Computed values

r2SCAN gives the (140) face of PrScO3 (praseodymium scandate) (Pnma, #62) a surface energy of 1.54 J/m².
r2SCAN gives the (210) surface of Na8Ca (I4/mmm) a surface energy of 0.26 J/m².